First-principles data

Fe2ZnC (R3m)
functional: r2SCAN
elastic constant (C11): 311 GPa
elastic constant (C12): 93.1 GPa
elastic constant (C13): 109 GPa
elastic constant (C33): 297 GPa
elastic constant (C44): 91.3 GPa
elastic constant (C14): -5.4 GPa

orthorhombic CaRu2GeC (#63)
functional: r2SCAN
elastic constant (C11): 177 GPa
elastic constant (C12): 120 GPa
elastic constant (C13): 126 GPa
elastic constant (C22): 297 GPa
elastic constant (C23): 105 GPa
elastic constant (C33): 250 GPa

tetragonal ScPd7Ga2 (#139)
functional: r2SCAN
elastic constant (C11): 205 GPa
elastic constant (C12): 123 GPa
elastic constant (C13): 128 GPa
elastic constant (C33): 196 GPa
elastic constant (C44): 52.9 GPa
elastic constant (C66): 70.8 GPa

Kurrol's salt KPO3
functional: r2SCAN
elastic constant (C46): 3.2 GPa

triclinic Li2CuW2O8 (#2)
functional: r2SCAN
elastic constant (C24): 6.5 GPa
elastic constant (C25): -20.7 GPa
elastic constant (C26): 21.0 GPa
elastic constant (C34): 6.9 GPa
elastic constant (C35): -31.2 GPa
elastic constant (C36): 8.5 GPa

orthorhombic Ta6V5Ru (#71)
functional: r2SCAN
elastic constant (C11): 276 GPa
elastic constant (C12): 135 GPa
elastic constant (C13): 149 GPa
elastic constant (C22): 282 GPa
elastic constant (C23): 134 GPa
elastic constant (C33): 273 GPa

Sc5TaIr6 (Immm)
functional: r2SCAN
elastic constant (C44): 86.5 GPa
elastic constant (C55): 112 GPa
elastic constant (C66): 81.6 GPa

C3H13CaO11P (P21)
functional: r2SCAN+rVV10
elastic constant (C11): 61.8 GPa
elastic constant (C12): 20.7 GPa
elastic constant (C13): 23.4 GPa
elastic constant (C22): 48.2 GPa
elastic constant (C23): 26.2 GPa
elastic constant (C33): 45.4 GPa

monoclinic Ta2Nb2C3 (#12)
functional: r2SCAN
elastic constant (C46): -18.6 GPa

triclinic PtGe3P2 (#1)
functional: r2SCAN
elastic constant (C24): -28.7 GPa
elastic constant (C25): -21.5 GPa
elastic constant (C26): 10.3 GPa
elastic constant (C34): 12.5 GPa
elastic constant (C35): 13.3 GPa
elastic constant (C36): -6.5 GPa

triclinic LiMo6Cl13 (#2)
functional: r2SCAN+U
elastic constant (C44): 6.9 GPa
elastic constant (C55): 8.6 GPa
elastic constant (C66): 3.3 GPa
elastic constant (C14): 0.8 GPa
elastic constant (C15): 3.1 GPa
elastic constant (C16): -1.8 GPa

orthorhombic LaSc2Si4 (#71)
functional: r2SCAN
elastic constant (C11): 192 GPa
elastic constant (C12): 77.9 GPa
elastic constant (C13): 33.8 GPa
elastic constant (C22): 142 GPa
elastic constant (C23): 57.9 GPa
elastic constant (C33): 216 GPa

monoclinic Zr4InAl (#12)
functional: r2SCAN
elastic constant (C11): 170 GPa
elastic constant (C12): 65.4 GPa
elastic constant (C13): 54.9 GPa
elastic constant (C22): 169 GPa
elastic constant (C23): 78.0 GPa
elastic constant (C33): 178 GPa

monoclinic Pd4AuIn (#12)
functional: r2SCAN
elastic constant (C11): 241 GPa
elastic constant (C12): 140 GPa
elastic constant (C13): 108 GPa
elastic constant (C22): 237 GPa
elastic constant (C23): 127 GPa
elastic constant (C33): 252 GPa

triclinic Ti4TaNb2 (#2)
functional: r2SCAN
elastic constant (C11): 211 GPa
elastic constant (C12): 99.6 GPa
elastic constant (C13): 93.2 GPa
elastic constant (C22): 185 GPa
elastic constant (C23): 129 GPa
elastic constant (C33): 194 GPa

tetragonal Sc5AgGa2 (#140)
functional: r2SCAN
elastic constant (C11): 133 GPa
elastic constant (C12): 54.7 GPa
elastic constant (C13): 53.8 GPa
elastic constant (C33): 96.5 GPa
elastic constant (C44): 29.4 GPa
elastic constant (C66): 53.3 GPa

hexagonal CaNi (#194)
functional: r2SCAN+rVV10
elastic constant (C11): 86.8 GPa
elastic constant (C12): 28.6 GPa
elastic constant (C13): 13.6 GPa
elastic constant (C33): 48.7 GPa
elastic constant (C44): 7.1 GPa

orthorhombic Y2ScAl (#44)
functional: r2SCAN
elastic constant (C44): 24.9 GPa
elastic constant (C55): 53.3 GPa
elastic constant (C66): 54.5 GPa

orthorhombic La3PtSe2 (#71)
functional: r2SCAN+rVV10
elastic constant (C11): 120 GPa
elastic constant (C12): 35.0 GPa
elastic constant (C13): 65.3 GPa
elastic constant (C22): 126 GPa
elastic constant (C23): 37.6 GPa
elastic constant (C33): 115 GPa

triclinic C14H14MnN10 (#2)
functional: r2SCAN+rVV10
elastic constant (C24): -1.7 GPa
elastic constant (C25): -0.2 GPa
elastic constant (C26): 1.3 GPa
elastic constant (C34): -2.0 GPa
elastic constant (C35): 6.0 GPa
elastic constant (C36): -2.9 GPa

InZr5S8 (C2/m)
functional: r2SCAN
elastic constant (C11): 99.3 GPa
elastic constant (C12): 24.2 GPa
elastic constant (C13): 39.9 GPa
elastic constant (C22): 126 GPa
elastic constant (C23): 43.7 GPa
elastic constant (C33): 78.1 GPa

rhombohedral CaSi(BO3)2 (#148)
functional: r2SCAN
elastic constant (C15): -28.3 GPa

tetragonal Y2CuAg3 (#99)
functional: r2SCAN
elastic constant (C11): 103 GPa
elastic constant (C12): 66.1 GPa
elastic constant (C13): 70.0 GPa
elastic constant (C33): 134 GPa
elastic constant (C44): 19.5 GPa
elastic constant (C66): 64.3 GPa

orthorhombic SrAgIn4 (#63)
functional: r2SCAN
elastic constant (C44): 18.0 GPa
elastic constant (C55): 33.2 GPa
elastic constant (C66): 14.8 GPa

monoclinic InGaSnO5 (#10)
functional: r2SCAN
elastic constant (C44): 71.1 GPa
elastic constant (C55): 54.7 GPa
elastic constant (C66): 73.2 GPa
elastic constant (C15): 31.2 GPa
elastic constant (C25): -4.5 GPa
elastic constant (C35): 0.8 GPa

monoclinic La6GeP2Te3 (#12)
functional: r2SCAN+rVV10
elastic constant (C44): 66.4 GPa
elastic constant (C55): 31.8 GPa
elastic constant (C66): 26.1 GPa
elastic constant (C15): 19.1 GPa
elastic constant (C25): -10.9 GPa
elastic constant (C35): -8.7 GPa

Na2ZnCl4 (Pnma)
functional: r2SCAN
elastic constant (C44): 9.7 GPa
elastic constant (C55): 9.8 GPa
elastic constant (C66): 7.6 GPa

orthorhombic NbH (#66)
functional: r2SCAN
elastic constant (C11): 255 GPa
elastic constant (C12): 126 GPa
elastic constant (C13): 119 GPa
elastic constant (C22): 291 GPa
elastic constant (C23): 194 GPa
elastic constant (C33): 301 GPa

monoclinic Sr2Co2Ge2N (#12)
functional: r2SCAN
elastic constant (C46): 7.4 GPa

orthorhombic Ni5ZrO4(BO3)2 (#26)
functional: r2SCAN+U
elastic constant (C44): 91.6 GPa
elastic constant (C55): 42.4 GPa
elastic constant (C66): 50.5 GPa

Y2RuO6 (P21/c)
functional: r2SCAN
elastic constant (C46): 2.8 GPa

orthorhombic CsGdMnSe3 (#63)
functional: r2SCAN+rVV10
elastic constant (C11): 61.4 GPa
elastic constant (C12): 15.6 GPa
elastic constant (C13): 12.2 GPa
elastic constant (C22): 35.5 GPa
elastic constant (C23): 11.2 GPa
elastic constant (C33): 80.1 GPa